First-principles data

According to DFT-PBE, a slab model of the (001) surface of CrB (about 7 Å thick) (remark: doubtful) has an a-axis length of 2.924 Å, a b of 7.835 Å, an avg. NN distance rNN of 1.943 Å and a thickness d from the bottommost to the topmost atom of 5.841 Å. At the DFT-PBE level, ScAlN2 [P3m1] shows an a-axis length of 3.340 Å and a c of 5.196 Å. At the DFT-r2SCAN level, a titanium-on-zirconium substitution (Ti_Zr) in C15 ZrMo2 (1 in 8) shows an a-axis length of 7.574 Å, a ⟨d⟩ from the doped site to its 16 NNs of 3.159 Å and a per-atom volume change ΔV/V0 of -0.973 %. According to DFT-PBE, monoclinic Y2Al2GeSi [C2/m, monoclinic] has an a-axis length of 15.50 Å, a b of 4.036 Å, a c of 10.40 Å and an interaxial angle β in the conventional cell of 132.1 deg.